With r²SCAN+rVV10, we obtain for K adatom on suspended single-layer 1H-MoS2 with a single Re_Mo substitution (at the transition state for passing through) a shortest K-Mo distance of 2.89 Å and a deformation energy of the sheet of 7.45 eV.